Computed values

Within HSE06, interstitial H near the interface of SiO2 on the polar faces of 4H-SiC (model 3) (4.7 Å into the 4H-SiC from interface 2, the C face, (000-1), of 4H-SiC against SiO2, bonded to 1 C at charge +1, bonded to 3 Si at charge -1) (remark: one site in one model; a metastable level; this method missed its lab check; includes rebonding) is found to have a Franck–Condon level for 0 → +1 above the valence band top of 4H-SiC of -0.13 eV, an E(q = +1, geometry of q = 0) − E(q = +1, relaxed geometry) of 2.50 eV and a mass-weighted displacement ΔQ between charge states +1 and 0 of 3.0 amu^½ Å.